DFT results

Rb2NaScBr6 (I4/m), Te substituting for Br (2-fold site), 1 in 30 / DFT (PBEsol) / total magnetization of the cell: 1 μ_B / maximum local spin moment: 0.487 μ_B
ilmenite-type TiZnO3, Ir substitutional on Ti, 1/8 substitution / DFT (PBEsol) / total magnetization of the cell: 1 μ_B / maximum local spin moment: 0.458 μ_B
In3Al3B2N8 (Cmm2), Pb substituting for In (site 2 of 2), 1 in 6 / optB86b-vdW (remark: doubtful) / total magnetization of the cell: 0.498 μ_B / maximum local spin moment: 0.076 μ_B
CdGeP2 chalcopyrite, vanadium substitutional on Cd, 25% V substitution / DFT-LDA / total magnetization of the cell: 3 μ_B / maximum local spin moment: 2.715 μ_B
tetragonal ordered Mg0.5Zn0.5O (I-42d, no. 122), Li substitutional on Zn, doped with 25% lithium and biaxially strained by +0.75% in the (001) plane / r2SCAN meta-GGA / total magnetization of the cell: 1 μ_B / maximum local spin moment: 0.145 μ_B
monoclinic MnSrF5 (C2/c, no. 15), Br substitutional on F (site 1 of 3), 1/20 substitution / r2SCAN+rVV10 (remark: not the ground state) / total magnetization of the cell: 16 μ_B / maximum local spin moment: 3.406 μ_B
zinc-blende SnC (F-43m), neutral Sn vacancy, 32-atom cell / r2SCAN meta-GGA / total magnetization of the cell: 4.002 μ_B / maximum local spin moment: 0.431 μ_B
monoclinic TiLiP2O7 (P2_1, no. 4), neutral Ti vacancy, supercell size: 44 atoms / MS-PBEl / total magnetization of the cell: 0.000 μ_B / maximum local spin moment: 0.000 μ_B
CaAg2O4 (I41/a), Pd substituting for Ag, 1 in 8 / AM05 / total magnetization of the cell: 1 μ_B / maximum local spin moment: 0.408 μ_B
CsCdBiBr6 (P312), Al substituting for Cd, 1 in 6 / AM05 / total magnetization of the cell: 1 μ_B / maximum local spin moment: 0.207 μ_B
MnI4 (P-1), Fe substituting for Mn, 1 in 6 / rVV10 (remark: doubtful: the moment doesn't fit the electron count, so bands are partly filled on this k-mesh) / total magnetization of the cell: 17.25 μ_B / maximum local spin moment: 3.154 μ_B
rhombohedral NiBa3O4 (R-3c, no. 167), C substitutional on Ni, 1/4 substitution / DFT (PBEsol) / total magnetization of the cell: 4 μ_B / maximum local spin moment: 0.996 μ_B
rhombohedral Al3Ga2In2P7 (R3m, no. 160), neutral P vacancy (site 4 of 7), supercell size: 42 atoms / TM (remark: doubtful) / total magnetization of the cell: 0.333 μ_B / maximum local spin moment: 0.044 μ_B
tetragonal MnRb2F5 (P4/mmm, no. 123), Ti substitutional on Mn, 1/4 substitution / r2SCAN+rVV10 / total magnetization of the cell: 4.986 μ_B / maximum local spin moment: 4.178 μ_B
trigonal VMnCsCl6 (P312, no. 149), neutral Cu interstitial, supercell size: 27 atoms / HSE12 / total magnetization of the cell: 22 μ_B / maximum local spin moment: 4.620 μ_B
Ba2CaCr2O6 (I4/mmm), neutral Ba vacancy, 44-atom cell / SOGGA / total magnetization of the cell: 22 μ_B / maximum local spin moment: 2.596 μ_B
rhombohedral RhYF6 (R-3, no. 148), neutral F vacancy, supercell size: 32 atoms / vdW-DF / total magnetization of the cell: 1 μ_B / maximum local spin moment: 0.860 μ_B
monoclinic TaLi3O4 (P2/c, no. 13), neutral Li vacancy (site 6 of 6), supercell size: 48 atoms / DFT-LDA / total magnetization of the cell: 0.932 μ_B / maximum local spin moment: 0.122 μ_B
cinnabar-type HgSe, Re substitutional on Hg, 1/12 substitution / r2SCAN+rVV10 (remark: doubtful: the moment doesn't fit the electron count, so bands are partly filled on this k-mesh) / total magnetization of the cell: 1.111 μ_B / maximum local spin moment: 0.874 μ_B
TlMo2O2Cl7 (P-1), neutral O vacancy (site 1 of 2), 24-atom cell / TM (remark: doubtful: the moment doesn't fit the electron count, so bands are partly filled on this k-mesh) / total magnetization of the cell: 4.924 μ_B / maximum local spin moment: 2.277 μ_B
orthorhombic Zn5Mg2Te7 (Imm2, no. 44), neutral Mg vacancy, supercell size: 28 atoms / DFT (PBEsol) (remark: doubtful) / total magnetization of the cell: 0.144 μ_B / maximum local spin moment: 0.038 μ_B
La3Y2LuO9 (P3m1), N substituting for O (next to 2 La, 1 Lu and 1 Y), 3.7% N / r2SCAN meta-GGA / total magnetization of the cell: 1 μ_B / maximum local spin moment: 0.752 μ_B
trigonal Zn2TlCsSb2 (P-3m1, no. 164), neutral Zn on the Sb site, supercell size: 24 atoms / r2SCAN+rVV10 (remark: doubtful: the moment doesn't fit the electron count, so bands are partly filled on this k-mesh) / total magnetization of the cell: 0.889 μ_B / maximum local spin moment: 0.088 μ_B
triclinic Al2Fe3Si3 (P-1, no. 2), W substitutional on Al (15-fold site), 1/8 substitution / DFT (PBEsol) / total magnetization of the cell: 1 μ_B / maximum local spin moment: 0.218 μ_B